Simulation summary

According to hybrid DFT (HSE06), an interfacial N dangling bond backed by three Ga, with F added, in SiO2 on the polar faces of Al0.25Ga0.75N (depth 1.1 Å in the Al0.25Ga0.75N, N-polar (000-1) face against SiO2, interface 2) (remark: one site in one model; the site was built around H, so may be tight; a lower structure may be missing; not checked against measurements) has a binding energy of F (positive for bound) referenced to the F interstitial 4.8 Å deep in Al0.25Ga0.75N, E_F at midgap of Al0.25Ga0.75N of 1.11 eV.